Calculated properties

Sr<sub>2</sub>TeBr<sub>2</sub> [R-3m, rhombohedral], 2D form, 1 layer by rVV10 -> energy of formation -2.09 eV/atom
Mg<sub>2</sub>Pt<sub>4</sub>Pd<sub>2</sub>B [I4/mmm, tetragonal] by DFT-PBEsol -> density of states within about 0.2 eV of the Fermi level 0.509 states/eV per atom, shear modulus (Hill average) 64.52 GPa, Young's modulus (Hill average) 174.0 GPa, elastic constant C11 321.9 GPa, elastic constant C12 135.9 GPa, elastic constant C13 141.4 GPa
V<sub>7</sub>Rh [I4/mmm, tetragonal], (100)-oriented surface, 10.4 Å film by DFT-PBEsol -> surface energy 2.88 J/m2
Ru2ErSi2 [I4/mmm], (100) facet, 8.3 Å thick by DFT-PBEsol -> mean distance to the nearest neighbour 2.489 Å, distance between the film's outermost nuclei 6.234 Å, shortest distance between two atoms 2.323 Å
Heusler LiNi<sub>2</sub>Ge, substitutional Au impurity at the Ni site, 1 in 16 by DFT (LDA) -> density of states within about 0.4 eV of the Fermi level 0.585 states/eV per atom
Mo2RuTe4 [P-1], (010) surface, 13.9 Å film by DFT-r2SCAN -> mean distance to the nearest neighbour 2.666 Å, distance between the film's outermost nuclei 12.51 Å, shortest distance between two atoms 2.603 Å
Au2Cu3InSn6 [R-3], neutral Cu vacancy (next to 1 Au, 1 In and 6 Sn), 24-atom cell by optPBE-vdW -> density of states within about 0.4 eV of the Fermi level 0.404 states/eV per atom
La2AgF8 [C2/m], (010) surface, 11.3 Å film by DFT-HSE06 -> work function 6.52 eV
eta2-AlCu, substitutional Bi impurity at the Al site (next to 5 Al and 6 Cu), 1 in 15 by DFT-r2SCAN -> density of states within about 0.4 eV of the Fermi level 0.235 states/eV per atom
ScMnAlS<sub>4</sub> [Imma, orthorhombic] by AM05 -> largest spin moment on one atom 4.205 μB
Pd<sub>5</sub>Zn<sub>4</sub>Al [P4/mmm, tetragonal], (110)-oriented surface, 8.8 Å film by DFT-PBEsol -> work function 4.84 eV
K<sub>2</sub>TlBr<sub>3</sub> [Immm, orthorhombic], (010)-oriented surface, 6.5 Å film by DFT-HSE06 -> electron affinity 1.34 eV
HoOH [F-43m, cubic], substitutional N impurity at the O site, 25% N by DFT-PBEsol (remark: doubtful) -> net spin moment of the cell 16.24 μB, largest spin moment on one atom 3.871 μB
half-Heusler TaIrGe, (110)-oriented surface, 6.3 Å film by DFT-r2SCAN -> work function 4.44 eV
Ca2Rh3AlSi4 [P-4m2] by DFT-HSE06 -> density of states within about 0.4 eV of the Fermi level 0.408 states/eV per atom
CsNaPH [P3m1, trigonal] by DFT-HSE06 -> calculated band gap 1.88 eV
Sr<sub>6</sub>PtBi<sub>2</sub> [P-62m, hexagonal], (10-10)-oriented surface, 7.6 Å film by DFT-r2SCAN -> work function 2.58 eV
CoPt<sub>2</sub> [I4/mmm, tetragonal], (100)-oriented surface, 5.4 Å film by HISS -> calculated band gap 0.00 eV
Ag3AuHg2O8 [P-1] by DFT-HSE06 -> calculated band gap 1.85 eV
HfSn<sub>3</sub>S<sub>7</sub>Se [Cm, monoclinic], neutral Se-on-Sn antisite defect (next to 5 S and 1 Se), 24-atom cell, from the pure elements by rVV10 -> defect formation energy 1.93 eV
Ir4Co, (0001) film, about 11 Å thick ({111} on the underlying cubic axes), with Ru for the outermost Ir by DFT-r2SCAN -> net moment 0.36 μB/atom
MnAuZn<sub>2</sub> [I-4m2, tetragonal] by DFT-HSE06 (remark: doubtful: it includes the strain energy of another functional's geometry) -> energy of formation -0.20 eV/atom
Ti3In [Pm-3m] by DFT-PBEsol -> density of states within about 0.4 eV of the Fermi level 1.284 states/eV per atom
ordered HfAs<sub>0.5</sub>P<sub>0.5</sub> [R3m, rhombohedral], (11-20)-oriented surface, 9.1 Å film by DFT-PBEsol -> surface energy 1.98 J/m2